1. Ca2H3PO6 [P-62m], +1.2% uniaxial strain along [0001]: r²SCAN unit cell dimension a 6.484 angstrom, c-axis lattice parameter 3.457 angstrom, crystal density 2.772 g/cm^3, mean nearest-neighbour distance 1.399 angstrom, shortest P–neighbor distance in the first coordination shell 1.475 angstrom, longest P–neighbour distance in the first coordination sphere 1.475 angstrom
2. GeSiN2O [Cm, #8]: PBEsol (remark: doubtful) harmonic mean of the directional hole effective masses 2.801 m₀
3. GaAlPSb [P3m1, #156]: MACE-MPA-0 (machine-learned potential) softest optical mode frequency at q = 0 (negative if unstable) 40.97 cm^-1
4. Rb4TiPtBr12 [P-3m1, #164], biaxially strained by +1.6% in the (0001) plane: CHGNet 0.3.0+D3(BJ) (machine-learned potential) mean atomic volume 31.1 Å3/atom